Calculated properties

PBE run on tetragonal HgAg2O2 (I4/mmm, no. 139) finished: lowest optical phonon at the zone centre (negative if imaginary) = -26.59 cm⁻¹
PET-OMat-S (machine-learned potential) run on GaSc3N4 (Pmmm) finished: lowest optical phonon at the zone centre (negative if imaginary) = 60.37 cm⁻¹
PET-OMat-S (machine-learned potential) run on TaNbS8 (P422) finished: lowest optical phonon at the zone centre (negative if imaginary) = 117.5 cm⁻¹
PET-OMat-S (machine-learned potential) run on monoclinic RuZr6HfN8 (P2/m, no. 10) finished: lowest optical phonon at the zone centre (negative if imaginary) = 64.32 cm⁻¹
SevenNet-l3i5 (machine-learned potential) run on cubic SnInNa2 (F-43m, no. 216) finished: lowest optical phonon at the zone centre (negative if imaginary) = 44.98 cm⁻¹
PET-OMat-S (machine-learned potential) run on tetragonal GeBiSbSe4 (I-4m2, no. 119) finished: lowest optical phonon at the zone centre (negative if imaginary) = -140.3 cm⁻¹
LDA run on monoclinic Sn2CO6 (C2, no. 5) finished: lowest optical phonon at the zone centre (negative if imaginary) = 90.92 cm⁻¹
r2SCAN run on glaserite-type NaK3Se2O8 (P-3m1, no. 164) finished: lowest optical phonon at the zone centre (negative if imaginary) = 36.87 cm⁻¹, mean electronic relative permittivity = 2.430, long-wavelength refractive index (mean over directions) = 1.559, birefringence (extraordinary less ordinary index) = 0.020
PBEsol run on R8 Si (R-3, no. 148), biaxially strained by -1% in the (0001) plane finished: lowest optical phonon at the zone centre (negative if imaginary) = 109.5 cm⁻¹
PET-MAD-S 1.6+D3(BJ) (machine-learned potential) run on InGaSSe (P-3m1), +1.2% biaxial strain in the (0001) plane finished: lowest optical phonon at the zone centre (negative if imaginary) = 21.20 cm⁻¹
SevenNet-0 (machine-learned potential) run on Pb2BiNbO6 (P4/mmm) finished: lowest optical phonon at the zone centre (negative if imaginary) = -240.1 cm⁻¹
LDA run on hexagonal BN (P-6m2, no. 187) finished: lowest optical phonon at the zone centre (negative if imaginary) = 43.78 cm⁻¹